First-principles data

- triclinic Cu3Mo2O9 [P-1, #2], bromine substitutional on oxygen (BrO) (site 3 of 9), sublattice concentration 1/18: vdW-DF-cx (remark: doubtful: the cells may be in different spin or electronic states, so their differences needn't come from the stated change) total spin moment per cell 1.093 Bohr magnetons, largest single-site spin moment (m_max) 0.397 Bohr magnetons
- tetragonal K2MnCl4Br2 [I4/mmm, #139], indium substitutional on manganese (InMn), sublattice concentration 1/4: r2SCAN+rVV10 (remark: doubtful: the moment doesn't fit the electron count, so bands are partly filled on this k-mesh) total spin moment per cell 9.326 Bohr magnetons, largest single-site spin moment (m_max) 3.050 Bohr magnetons
- Rb2CN2 [C2/m], Al substituting for C, 1 in 7: r2SCAN meta-GGA total spin moment per cell 1 Bohr magnetons, largest single-site spin moment (m_max) 0.386 Bohr magnetons
- trigonal RbAg3Se2 [P-3m1, #164], bromine substitutional on selenium (BrSe), sublattice concentration 1/12: mBEEF total spin moment per cell 1.001 Bohr magnetons, largest single-site spin moment (m_max) 0.152 Bohr magnetons